First-principles data

Q: What does MACE-MPA-0 (machine-learned potential) give for the platinum palladium cobalt germanide PtPdCo2Ge4 (#6)?
A: The enthalpy of formation is -0.36 eV atom⁻¹.

Q: What does LDA give for ordered In0.25Al0.75As0.25P0.25Sb0.5 (#25)?
A: The enthalpy of formation is -0.25 eV atom⁻¹.